Calculated properties

MoC (P-6m2), K migration by the vacancy mechanism, on Mo's site, paired with a vacancy of Mo / r2SCAN / QTAIM (Bader) net atomic charge of K at the saddle point: 0.60 e / local magnetic moment on K in the transition state: 0 μB / relaxation volume at the saddle point: 10.8 Å³ / d_min(K-C) at the TS: 2.42 Å / d_min(K-Mo) at the TS: 2.92 Å
Rh (Fm3̄m, no. 225), substitutional K atom / r2SCAN / Bader charge on K: 0.54 e / atomic magnetic moment of potassium: 0 μB / defect relaxation volume: 9.1 Å³ / closest K-Rh contact: 2.77 Å
Os (P6₃/mmc, no. 194), K diffusing by the vacancy mechanism, on Os's site, paired with a vacancy of Os / r2SCAN / QTAIM (Bader) net atomic charge of K at the saddle point: 0.51 e / local magnetic moment on K in the transition state: 0 μB / relaxation volume at the saddle point: 6.6 Å³ / d_min(K-Os) at the TS: 2.65 Å